crystal; symmetry; system; method; remark; avg. Bader charge (3 Al sites, 3.1 Å from defect center) [e]; Bader atomic charge at a single N site (distance to defect centre: 3.5 Å) [e]; avg. Bader charge (2 N sites, 3.7 Å from defect center) [e]; Bader atomic charge at a single N site (distance to defect centre: 3.9 Å) [e]; Bader atomic charge at a single N site (distance to defect centre: 4.4 Å) [e]
wurtzite AlN; P63mc; Al on N's site, charge +4; r2SCAN meta-GGA; metastable, as the same atoms form a lower defect; 2.40; -2.39; -2.39; -2.39; -2.45